Li3LaTi2Nb2O12 in R3
functional: HSE06 hybrid DFT
energy of formation: -2.91 eV per atom

Ti8N7 in Fm-3m
functional: GGA-PBEsol
logarithmic mean energy of the phonons that couple: 36.8 meV
London penetration depth without defects: 61 nm
coherence length without defects: 12 nm
spread of the superconducting gap over the Fermi surface: 39 %
product of λ and the phonons' mean square energy: 1704 meV²

MgTiNi2Bi2 in I-42d
functional: r2SCAN meta-GGA
energy of formation: -0.32 eV per atom

half-Heusler TiNiSn
functional: r2SCAN meta-GGA
net moment: 0.00 μB per atom

Y2Zr2N3 in C2/m
functional: r2SCAN meta-GGA
calculated band gap: 0.00 eV

LuS2 in C2/m
functional: HSE06 hybrid DFT
calculated least direct gap: 2.92 eV

YBiTiO5 in Pnma
functional: HSE06+D3
calculated least direct gap: 3.90 eV
calculated band gap with spin-orbit coupling: 3.24 eV
density: 6.47 g/cm³
energy above competing phases: 46 meV/atom

Ba2SrCr2MoO9 in P63/mmc
functional: a learned potential, Reuss's bound at 300 K, on a structure that the potential relaxed and DFT didn't
Reuss bulk modulus at 300 K by a learned potential: 140.5 GPa

ZnNi3O7 in R-3
functional: HSE06 hybrid DFT
calculated least direct gap: 2.70 eV

Sr3PbS4 in I4/mmm
functional: r2SCAN+rVV10
volume: 27.0 Å³ per atom

W3MoSe8 in P-6m2
functional: r2SCAN+rVV10
volume: 20.7 Å³ per atom

AgBiO2 in Aem2, (102) face
functional: r2SCAN+rVV10
remark: may be polar
surface energy: 0.90 J/m²

MgVN2 in R-3m
functional: GGA-PBEsol
bulk modulus: 224 GPa

TlBiO2 in Cm
functional: rev-vdW-DF2
energy of formation: -0.98 eV per atom

Ca2Cu9Zn8 in R-3m, (12-32) face
functional: r2SCAN meta-GGA
surface energy: 1.30 J/m²

LaScO3 in R3c
functional: PBE0
static permittivity: 33.7
lab value: LaScO3 (Pnma): static permittivity 30 (298 K)

Al3Ti4N7 in P3m1
functional: r2SCAN meta-GGA
shear modulus: 146 GPa
Young's modulus: 364 GPa

galena (PbS), temperature: 300, bands: hse06, carriers: holes, doping: 19
functional: strained cells' stresses (r2SCAN+rVV10)
longitudinal modulus, as AMSET was given it: 105 GPa

La2NiP2 in P63/mmc, (30-38) face, treated as non-magnetic
functional: r2SCAN meta-GGA
surface energy: 1.15 J/m²

MgAgAl in Cmcm
functional: r2SCAN meta-GGA
density: 4.89 g/cm³
energy above competing phases: -11 meV/atom
cohesive energy: 2.88 eV/atom
states at Fermi level: 0.21 per eV per atom

YTa3O6 in P63/mcm, temperature: 300
functional: Boltzmann equation in PET-MAD, on a structure that the potential relaxed and DFT didn't
share of the lattice thermal conductivity that is tunnelling between modes at 300 K by the Boltzmann equation in a learned potential: 0.66 %
share of the heat-carrying phonons' scattering that is by four-phonon collisions at 300 K by the Boltzmann equation in a learned potential: 5.2 %
free path beyond which half of the heat is carried at 300 K by the Boltzmann equation in a learned potential: 80.6 nm
lattice thermal conductivity along a at 300 K by the Boltzmann equation in a learned potential: 30.66 W/(m K)
lattice thermal conductivity along b at 300 K by the Boltzmann equation in a learned potential: 30.66 W/(m K)
lattice thermal conductivity along c at 300 K by the Boltzmann equation in a learned potential: 10.24 W/(m K)

InGaO2 in I4/mcm
functional: HSE06+D3
net moment: 0.00 μB per atom

chalcopyrite BeSiP2
functional: r2SCAN, harmonic
lowest optical phonon at Γ (negative if imaginary) by r2SCAN: 198 cm⁻¹
highest phonon at Γ without the LO shift by r2SCAN: 595 cm⁻¹
lowest phonon among the waves that double the cell (negative if imaginary) by r2SCAN: 143 cm⁻¹
most imaginary phonon (negative, or 0 if there is none) by r2SCAN: 0 cm⁻¹
top of the phonon spectrum by r2SCAN: 617 cm⁻¹
mean phonon frequency by r2SCAN: 382 cm⁻¹

Gd8Sc8W7TeO48 in P1
functional: HSE06 hybrid DFT
calculated band gap: 3.92 eV